Calculated properties

Q: What does DFT-HSE06 give for Au<sub>7</sub>Al (Fm-3m, #225)?
A: The volume is 17.3 Å³ per atom.

Q: What does PET-MAD-S 1.6 (machine-learned potential) give for PbBi<sub>2</sub>S<sub>4</sub> (Cmcm, #63)?
A: The energy of formation is -0.52 eV per atom.